Simulation summary

| formula | symmetry | theory | remark | direct absorption onset at α = 1 μm⁻¹ [eV] | calculated absorption edge offset above Eg [eV] | direct absorption onset at α = 10 μm⁻¹ [eV] | absorption coefficient at 589 nm from direct transitions [per μm] | theoretical maximum power conversion efficiency of a 0.5 μm thick solar cell from direct absorption [%] |
|---|---|---|---|---|---|---|---|---|
| RbAl(SO₄)₂ (rubidium aluminium sulfate) | P3̄m1 | r²SCAN shifted to the HSE06 gap | - | 9.17 | 1.49 | 9.78 | 0.00 | 0.0 |
| SiO2 | C2/m | r²SCAN shifted to the HSE06 gap | - | 9.11 | 1.59 | 9.47 | 0.00 | 0.0 |
| MgV₂O₄ | C2/c | r²SCAN+U shifted to the HSE06 gap | - | 2.86 | 0.23 | 2.96 | 0.00 | 5.9 |
| K₂Ce₂US₆ | C2/m | r²SCAN+rVV10 shifted to the HSE06 gap | - | 2.85 | 0.00 | 2.85 | 0.00 | 3.9 |
| Fe(BC₄N₄)₂·2H₂O | I4̄2d | r²SCAN+rVV10 shifted to the HSE06 gap | - | 3.61 | 0.10 | 4.83 | 0.00 | 0.5 |
| Mg₂FeV₃O₁₁ | P1̄ | r²SCAN+U shifted to the HSE06 gap | - | 3.50 | 0.02 | 4.19 | 0.00 | 0.9 |
| MnAlO3 | P-1 | r²SCAN+U shifted to the HSE06 gap | - | 3.49 | 0.19 | 3.61 | 0.00 | 1.2 |
| Na2LaPrS4 | P2/m | r²SCAN+rVV10 shifted to the HSE06 gap | 4f levels left out | 3.62 | 0.47 | 3.71 | 0.00 | 1.0 |
| SrAcAlS4 | P21/m | r²SCAN+rVV10 shifted to the HSE06 gap | - | 3.74 | 0.87 | 4.67 | 0.00 | 0.9 |
| Rb5SiO4(OH) | C2/m | r²SCAN shifted to the HSE06 gap | - | 5.24 | 0.95 | 6.23 | 0.00 | 0.0 |
| CdGaAlTeS₃ | P1 | r²SCAN+rVV10 shifted to the HSE06 gap | - | 3.23 | 0.20 | 3.72 | 0.00 | 2.8 |
| Cs2CrH4F10 | P21/c | r²SCAN+U shifted to the HSE06 gap | - | 5.09 | 1.75 | 5.30 | 0.00 | 0.1 |
| HfSi2O6 | C2/c | r²SCAN shifted to the HSE06 gap | - | 7.53 | 0.09 | 7.59 | 0.00 | 0.0 |
| V(PO₄)(OH) | C2/c | r²SCAN+U shifted to the HSE06 gap | - | 3.10 | 0.30 | 4.00 | 0.00 | 3.7 |
| neighborite (sodium magnesium trifluoride) | - | r²SCAN shifted to the HSE06 gap | - | 9.48 | 0.07 | 9.82 | 0.00 | 0.0 |
| Cs₂ZnP₂Se₆ | P1̄ | r²SCAN+rVV10 shifted to the HSE06 gap | - | 3.05 | 0.17 | 3.69 | 0.00 | 4.2 |
| Sr₂La₆Cu₃TiO₁₆ | Cmmm | r²SCAN shifted to the HSE06 gap | - | 3.65 | 0.30 | 3.89 | 0.00 | 0.7 |
| C₆H₁₄ClNO₃Zn | P1̄ | r²SCAN+rVV10 shifted to the HSE06 gap | - | 6.75 | 0.22 | 7.46 | 0.00 | 0.0 |
| LaB₃O₆ (lanthanum metaborate) | P2₁/c | r²SCAN shifted to the HSE06 gap | - | 7.06 | 0.13 | 7.30 | 0.00 | 0.0 |
| AgCN₄H₄ | P1̄ | r²SCAN+rVV10 shifted to the HSE06 gap | - | 4.42 | 0.33 | 4.45 | 0.00 | 0.0 |
| KMnBr₃ | Pnma | r²SCAN+U+rVV10 shifted to the HSE06 gap | - | 4.93 | 0.64 | 5.50 | 0.00 | 0.0 |
| C₄H₄N₂ | P2₁/c | r²SCAN+rVV10 shifted to the HSE06 gap | - | 4.39 | 0.38 | 5.75 | 0.00 | 0.0 |
| Sr₂CuO₂Cl | R3̄m | r²SCAN shifted to the HSE06 gap | - | 4.37 | 0.18 | 4.51 | 0.00 | 0.0 |
| C₃₄H₃₂N₄O₈Zn₂ | P1̄ | r²SCAN+rVV10 shifted to the HSE06 gap | - | 4.23 | 0.02 | 5.39 | 0.00 | 0.0 |